DFT results

4H-CSi, vacancy-Si pair (V_C–Si_C), 4H polytype, charge +1, spin 1/2, on the quasi-cubic site of C and the quasi-cubic site of C, about C1 symmetry, nucleus: C with 4 Si at 1.86 to 1.91 Å, 4.96 Å from the atom with the most spin by PBEsol on HSE06 geometries → isotropic ¹³C hyperfine coupling constant 26.1 MHz, ¹³C anisotropic hyperfine parameter b (A∥ = a + 2b) 4.25 MHz, spin-up minus spin-down electron count in the atom's Voronoi cell 0.043 electrons